First-principles data

InGaZnO₄ in the amorphous phase, Zn atom (bonded to 5 O; 2.90 Å from the defect) at interstitial H (charge +1; as a hydroxyl; nearest metals Zn at 2.3 Å, Zn at 2.6 Å, Zn at 2.6 Å, Zn at 2.7 Å and Ga at 2.8 Å)
functional: r²SCAN
remark: such values missed their lab check; a learned potential made the glass; the sign means little, as η is near 1
quadrupole coupling C_Q of ⁶⁷Zn: -16.8 MHz
field-gradient asymmetry η: 0.91